Compound  Space group  Method  Re εr at 633 nm wavelength  ε″(633 nm)
tetragonal Nb₄NiBi₂  #140  r2SCAN  6.8  27
cubic Ba₂RuIrGa₆  #225  r2SCAN  13  15